MgYAg2 (Fm-3m) by HSE06 → D(E) averaged from about 0.2 eV below to about 0.2 eV above E_F 0.593 states/eV per atom, mean carrier speed at the Fermi energy 6.518 10⁵ m/s